At the r2SCAN+rVV10 level, Cs2CdSnTe4 in Fddd (temperature: 300) shows a c-axis κ_lat at 300 K from first-principles Boltzmann transport (r²SCAN) of 0.26 W/(m K).
According to r2SCAN+rVV10, ZnIn2GeN4 in I-4 (temperature: 300, grain: 20) has a c-axis κ_lat at 300 K from first-principles Boltzmann transport (r²SCAN) of 38.53 W/(m K).
According to r²SCAN, AlSbO4 in I41md (temperature: 300) has a c-axis κ_lat at 300 K from first-principles Boltzmann transport (r²SCAN) of 31.10 W/(m K).
According to r2SCAN+rVV10, BeAl2SiN4 in I-4 (temperature: 300, grain: 20) has a c-axis κ_lat at 300 K from first-principles Boltzmann transport (r²SCAN) of 130.09 W/(m K).
According to r²SCAN, LiAlGeO4 in Imma (temperature: 300) has a c-axis κ_lat at 300 K from first-principles Boltzmann transport (r²SCAN) of 25.04 W/(m K).
At the r²SCAN level, BaSr3In6Ga2Ge15 in R3 (temperature: 300) shows a c-axis κ_lat at 300 K from first-principles Boltzmann transport (r²SCAN) of 0.40 W/(m K).
At the r²SCAN level, K4Ga4Sn12Ge7 in P-43n (temperature: 300) shows a c-axis κ_lat at 300 K from first-principles Boltzmann transport (r²SCAN) of 1.14 W/(m K).
In experiments on ZrW2O8 (P213), the thermal conductivity is 0.8 W/(m K) (298 K). According to r2SCAN+rVV10, ZrW2O8 in C2/c (temperature: 300) has a c-axis κ_lat at 300 K from first-principles Boltzmann transport (r²SCAN) of 10.24 W/(m K).
According to r2SCAN+rVV10, Ga3AsS3 in Cm (temperature: 300) has a c-axis κ_lat at 300 K from first-principles Boltzmann transport (r²SCAN) of 13.45 W/(m K).
According to r²SCAN, CuHgCdInTe4 in I-4 (temperature: 300) has a c-axis κ_lat at 300 K from first-principles Boltzmann transport (r²SCAN) of 1.59 W/(m K).
At the r2SCAN+rVV10 level, Mg3HgCd2Sb12 in C2 (temperature: 300) shows a c-axis κ_lat at 300 K from first-principles Boltzmann transport (r²SCAN) of 1.04 W/(m K).
At the r²SCAN level, ZnGa2GeN4 in I-42m (temperature: 300, grain: 20) shows a c-axis κ_lat at 300 K from first-principles Boltzmann transport (r²SCAN) of 91.72 W/(m K).